Computed values

YSc5N6 (space group Cmmm), (010) surface, 20.4 Å film
functional: GGA-PBEsol
surface energy: 1.48 J/m2

rhombohedral Si2CGe (space group R3m, #160), (11-20) face, 8.4 Å thin film
functional: SevenNet-l3i5 (machine-learned potential)
surface energy: 0.71 J/m2

trigonal ordered In0.5Ga0.5N (space group P3m1, #156), (11-20) face, 5.1 Å thin film
functional: PET-OMAD-S+D3(BJ) (machine-learned potential)
surface energy: 1.83 J/m2

monoclinic Ge3Si2C (space group Cm, #8), (010) face, 3.6 Å thin film
functional: GGA-PBE
remark: doubtful: it includes the strain energy of another functional's geometry
surface energy: 0.74 J/m2